First-principles data

Formula	Space group	Case	Functional	Remark	Result
the reaction RuCp(CO)2* → Ru(CO)2* + (Cp)* on Ru(10-15)	-	-	r2SCAN+rVV10//rev-vdW-DF2	this method puts whole depositions too far uphill	reaction energy (each species adsorbed separately) -0.32 eV
a-InGaZnO (In:Ga:Zn = 1:3:2)	-	O atom (bonded to 1 In and 2 Ga; 2.91 Å from the defect) at an O vacancy holding two H (charge +2; as one H on metal and a hydroxyl; the missing O was bonded to 2 Ga and 1 Zn; nearest metals Ga at 1.9 Å, Ga at 2.0 Å, Zn at 2.9 Å, Ga at 3.3 Å and Ga at 3.3 Å)	HSE06 on r2SCAN geometries	such values missed their lab check; a learned potential made the glass	quadrupole coupling C_Q of ¹⁷O 5.79 MHz
CdS	P63mc, #186	selenium on a sulfur site at an I2-type (0001) stacking fault, defect charge of 0	HSE06 on r2SCAN geometries	not checked against measurements	segregation energy (on the site nearest the fault plane, negative if bound) -0.010 eV
the reaction SiCl3I* → SiCl3* + I* on Si-terminated CoSi2(111)	-	-	RPBE//rev-vdW-DF2	not checked against measurements	reaction energy (each species adsorbed separately) -0.89 eV
gaseous zinc dichloride (ZnCl2)	-	Zn atom (bonded to 2 Cl), free molecule	RPBE ΔSCF on r2SCAN+rVV10 geometries	its lab check passed, but lacked some of these elements; its calibration, in a metal, may not carry over	core-level Zn 2p3/2 binding energy (from the vacuum level, calibrated to one measured line) 1030.53 eV
Ag at the Σ17 (530)[001] symmetric tilt grain boundary in bcc Mo	-	one solute atom per 0.87 nm²	DFT-r2SCAN	this method missed its lab check	segregation energy from a substitutional site in bulk Mo (negative if bound) (most stable site) -0.89 eV
gas-phase EI fragmentation pathway MoO3 + e⁻ → MoO2 + O⁺ + 2e⁻	-	-	B2GP-PLYP-D3(BJ)//ωB97X-D3(BJ)	not checked against measurements	thermochemical threshold energy at 0 K 19.77 eV
ZnEt2 adsorbed on bare W(110)	-	coverage 0.88 per nm², reacted: split into ZnC2H5 (on W) and C2H5 (on W), 1 Zn-C bond opened	r2SCAN+rVV10	this method missed its lab check; other products may be lower	reactive adsorption energy from the gas (negative if exothermic) -3.15 eV
low-density amorphous InGaZnO4 (5.24 g/cm³)	-	O atom (bonded to 1 In, 1 Ga and 1 Zn; to 1 In, 1 Ga and 2 Zn without the defect; 3.94 Å from the defect) at an O vacancy holding one H (charge -1; as H on metal; the missing O was bonded to 2 In and 1 Ga; nearest metals Ga at 1.8 Å, In at 2.2 Å, In at 2.5 Å, Ga at 3.2 Å and In at 3.5 Å)	DFT-r2SCAN	not checked against measurements; a learned potential made the glass; metals trap two of the electrons, and in HSE06 such forms are almost never as stable as charge +1; includes a lasting rearrangement of the glass; without the cell's charged background, about 0.2 eV higher per unit of positive charge; with the core hole its sign may differ	initial-state O 1s binding-energy shift (relative to its element's mean in the defect-free film) -0.58 eV; initial-state O 1s binding-energy shift (relative to the same atom without the defect) -0.43 eV
Cu2O(100) with bridging OH at an areal density of 5.6/nm², standing in for copper's native oxide	-	reaction HfCp2Me2 → Hf(C5H5)2Me* + Me* (with one of the surface's OH pulled off it and onto the Hf in the product's settled form, so that the unit has no bond to the surface; HfCp2Me2 = bis(cyclopentadienyl)dimethylhafnium), at a gas pressure of 10 Pa, in a 1.43 nm² simulation cell	transition-state theory on r2SCAN+rVV10	this method missed its lab check on sticking probabilities; a product has no bond to the surface, and might desorb; the product can fall back, so it assumes a further step that takes 1 s; with estimated vibrations	log10 of the net rate per site in s⁻¹, ignoring competing reactions (150 °C) -1.3; log10 of the net rate per site in s⁻¹, ignoring competing reactions (250 °C) -1.5; log10 of the net rate per site in s⁻¹, ignoring competing reactions (350 °C) -1.7; log10 of the net rate per site in s⁻¹, ignoring competing reactions (450 °C) -2.6
bare β-Si3N4(0001)	-	Si atom (bonded to 4 Cl, and to N of the surface) of intact adsorbed SiCl4, coverage 0.67 per nm²	PBEsol ΔSCF on r2SCAN+rVV10 geometries	not checked against measurements; the surface is metastable, as it has a lower form; at best metastable, as a reacted form is lower; less sure, as electrons probably drifted into a level that the hole pulls down	core-level Si 2p3/2 binding-energy shift (relative to Si bonded to 4 Cl in gaseous SiCl4) -0.41 eV
the reaction Pt(CH3)2(cod)* → Pt(cyclo[CH2CH2CHCHCH2CHCHCH])(CH3)2* + H* on Si-terminated PtSi(011) (axes b < a < c)	-	cod: 1,5-cyclooctadiene	optB88-vdW//rev-vdW-DF2	this method puts whole depositions too far uphill	reaction energy (each species adsorbed separately) -0.45 eV
AlCu3	Pmmn, #59	Al_Cu-V_Cu pair, in the setting with a < b	PBEsol + transition-state theory with r2SCAN vibrations	the same calculation in r2SCAN missed its lab check on diffusion in compounds; a lower path may exist	log10 of the defect's own diffusion coefficient in cm²/s at 300 °C (along a) -10.4
rutile GeO2	P42/mnm	interstitial H, charge +1, Cs symmetry, local vibrational mode: the 2nd highest of 4, a bend or wag of H across its bond to O	PBEsol at r2SCAN's lattice	-	harmonic wavenumber 1249 cm-1
OH-terminated m-HfO2(-111) (terminal OH: 2.3 nm⁻², bridging OH: 2.3 nm⁻²)	-	O atom (bonded to C, and to Hf of the surface; O-C 1.17 Å, O-surface Hf 2.52 Å; one of 2 alike) of intact adsorbed Mo(CO)6, surface coverage 0.76 nm⁻²	PBEsol ΔSCF on r2SCAN+rVV10 geometries	its lab check passed, but had no case like this; a bond of the surface opens	core-level O 1s binding energy (from the vacuum level of the adsorbate-free surface, calibrated to one measured line) 538.17 eV; core-level O 1s binding-energy shift (relative to the substrate's own line) 2.83 eV
hydroxylated rutile SnO2(110), with 4.7 terminal OH and 4.7 bridging OH per nm²	-	band of the Sn-O stretch of OH bonded to Sn (mixed with the torsion of OH bonded to Sn; 6 modes per cell), cell area 1.3 nm²	DFT-PBEsol	not checked against measurements	infrared intensity (per cell, field normal to the surface) 90 km/mol
gas-phase reaction SiH3(NsBu2) → SiH2(NsBu2) + H	-	-	a collision-limit estimate on CCSD(T)//PBE0-D3(BJ)	not checked against measurements	log10 of an upper bound on the high-pressure rate constant in s⁻¹ (200 °C) -24.4; log10 of an upper bound on the high-pressure rate constant in s⁻¹ (300 °C) -17.2; log10 of an upper bound on the high-pressure rate constant in s⁻¹ (400 °C) -12.1
layered hexagonal (held flat) Al0.83Sc0.17N with La on 4.17% of the cation sites	-	stress-free, one quasi-random Al38Sc8La2N48 cell	DFT-r2SCAN	not checked against measurements	lattice constant a 3.413 Å; lattice constant c 4.297 Å
PdSi	Pnma	slip by [100] on (010), between atomic planes 1.72 Å apart, axes b < a < c	LDA on r2SCAN geometries	not checked against measurements	unstable stacking fault energy (relaxed only along the normal) 1471 mJ/m²
Si(100)-(2×1):H with H–Si–Si–H dimers	-	N atom (in C9H17HfN2; bonded to 2 C and Hf; one of 2 alike) of the adsorbed product of the step Si-H* + HfCp(NMe2)3 → Si-Hf(C5H5)(NMe2)2* + HNMe2, surface coverage 0.85 nm⁻²	r2SCAN ΔSCF on r2SCAN+rVV10 geometries	its lab check passed, but had no case like this; the product may have lower forms	core-level N 1s binding energy (from the vacuum level of the adsorbate-free surface, calibrated to one measured line) 402.76 eV
amorphous WO3 with 4.1 OH per nm² (a model of tungsten's native oxide)	-	reaction Hf(NO3)4 → Hf(NO3)3* + NO3*, 1.46 nm² cell, gas at 10 Pa	transition-state theory on ωB97M-V//r2SCAN+rVV10	r2SCAN+rVV10 missed its lab check on sticking probabilities; one patch of a glass that a learned potential made; the saddle covers only part of the step; with estimated vibrations	log10 of the rate constant of the reaction from the adsorbed state in s⁻¹ (250 °C) 7.3
amorphous In-Ga-Zn oxide (In:Ga:Zn = 3:1:1)	-	O atom (bonded to 4 In at 2.09 to 2.36 Å), defect-free, quenched sample 4	HSE06 on r2SCAN geometries	such values missed their lab check; a learned potential made the glass	quadrupole coupling C_Q of ¹⁷O 2.95 MHz
decomposition SiClF3* → SiF3* + Cl* over MnP-structured RhSi (011), Si termination, axes b < a < c	-	-	r2SCAN+rVV10//rev-vdW-DF2	the same calculation in rev-vdW-DF2 missed its lab check	activation barrier from the adsorbed reactant 0.71 eV; energy of the transition state relative to the gas-phase reactant 0.34 eV
monoclinic ZrO2	P21/c, #14	Al incorporated on the Zr sublattice	DD-RSH-CAM	this method missed its lab check	highest stable charge 1 e; lowest stable charge -1 e